Simulation summary

[r2SCAN+rVV10] trisilylamine adsorbed on amorphous HfO2 with 6.7 OH per nm², molecular adsorption, coverage 0.84 nm⁻² (remark: not checked against measurements; one small patch, and a learned potential made the glass): Ead (negative values indicate attraction to the surface) = -0.83 eV
[ωB97X-D3(BJ)] protonolysis reaction AlH(CH3)2(g) + N2H4(g) → Al(NH2NH)(CH3)2(g) + H2(g): entropy of reaction at 298 K and 1 bar = -48.6 J/(mol K), ΣZPE(products) − ΣZPE(reactants) = -15.7 kJ mol⁻¹
[PBEsol (partly with r2SCAN force constants) + T-matrix and Boltzmann transport] zinc blende GaP (space group F-43m, #216), Zr_Ga defect, charge state +1, free-carrier scattering neglected, defect concentration 1 × 10²⁰ cm⁻³ (remark: the same calculation in r2SCAN missed its lab check on dopants that give free carriers; the defect's scattering is probably a little low; from a small supercell, whose images affect the defect strongly): κL at 200 K = 47.4 W m-1 K-1, κL at 400 K = 26.5 W m-1 K-1, κL at 600 K = 19.0 W m-1 K-1
[HSE06 ΔSCF on r2SCAN+rVV10 geometries] pristine p(2×2)-reconstructed Si(100) with buckled dimers, Cl atom (bonded to Si of the surface; one of 3 alike) of reacted PCl3 (split into P (on Si) and 3 × Cl (on Si)), surface coverage 0.85 nm⁻² (remark: its lab check passed, but had no case like this; other products may be lower): EB(Cl 2p3/2) (adsorbate-free surface E_vac = 0, calibrated to one experimental line) = 203.97 eV
[ωB97X-D3(BJ)] gaseous MgF2⁻, doublet, anion of: magnesium difluoride: harmonic vibrational frequency of mode 1 of 3 (ascending order) = 178 1/cm, harmonic vibrational frequency of mode 2 of 3 (ascending order) = 520 1/cm, harmonic vibrational frequency of mode 3 of 3 (ascending order) = 654 1/cm
[DFT (r2SCAN)] β-Si3N4, C_Si-Ge_Si pair, charge state +1, C1 symmetry: ⟨d(C–N)⟩ over 3 N neighbors of the defect C = 1.392 Å, net integrated spin magnetization = 1 Bohr magnetons
[a collision-limit estimate on CCSD(T)//PBE0-D3(BJ) with Lindemann falloff] gas-phase reaction Al(hfac)I2 → AlI2 + hfac, hfac: hexafluoroacetylacetonate (remark: not checked against measurements): log10(k_max / s⁻¹) at 300 °C in 100 Pa N2, with k_max an upper bound on the rate constant = -28.7
[rev-vdW-DF2] BN* → B* + N* on Al/Co-terminated CoAl(110): d(B–N) at the transition state for the bond being cleaved = 2.07 Å, magnitude of the imaginary frequency at the transition state in the rigid-slab approximation = 327 1/cm, net Bader charge on the adsorbate in the activated complex = -1.96 e, zero-point vibrational energy correction to the forward reaction barrier = -0.05 eV
[r2SCAN-D4/SMD//B3LYP-D4] aqueous cleavage of the Si-O bond of SiF3-OSi(CH3)3 (a cluster model of a silylated oxide or low-k film) by acid hydrolysis with H3O⁺, 3 extra explicit H2O, [etchant] = 1 M, associative pathway (remark: this method missed its lab check; no saddle was found, so a constrained structure stands in for it): ΔG of TS1 for Si-O bond formation at 25 °C with respect to the separate reactants = 53.7 kJ mol⁻¹
[r2SCAN on HSE06 geometries] InGaZnO4 (space group P2/m), Os on Ga's site, Ga and Zn ordered in rows, charge +3, spin 1, about Cs symmetry, nucleus: Os with 5 O at 1.76 to 2.06 Å, part of the defect and with the most spin: site spin magnetisation (Voronoi-cell integration) = 1.159 electrons
[ωB97M-V//ωB97X-D3(BJ)] gas-phase dissociative electron attachment e⁻ + ZrH(NHMe)3 → Zr(NHMe)3⁻ + H (remark: not checked against measurements): thermochemical reaction threshold ΔE(0 K) = 3.12 eV
[hybrid DFT (HSE06)] wurtzite AlN (space group P63mc, #186), H_i defect, charge 0, spin 1/2, about C3v symmetry, nucleus: Al with 4 N at 1.88 to 1.90 Å, 3.96 Å from the atom with the most spin, mean of 3 alike (remark: this charge is never the stable one; the isotropic part lacks core polarization): smallest-magnitude principal value of the ²⁷Al hyperfine tensor = 24.9 MHz, principal ²⁷Al hyperfine coupling of second-largest magnitude = 25.0 MHz, aluminum-27 A-tensor principal value with the largest magnitude = 33.1 MHz